DFT results

With DFT (r2SCAN), we obtain for the (01-11) surface plane of TiTaN (P3m1) (remark: on the TiN side of (01−11)) a kinetic barrier to dissociative adsorption of CO₂ gas with the r2SCAN meta-GGA of 0.00 eV.